At the r²SCAN level, the O3 S1 Sr1(010) surface (space group #11) (15.7 Å film) shows a γ_surf of 0.65 J/m^2.
At the PET-OMAD-S (machine-learned potential) level, the (110) surface of chalcopyrite LiInTe2 (space group I-42d) (4.6 Å film) shows a γ_surf of 0.21 J/m^2.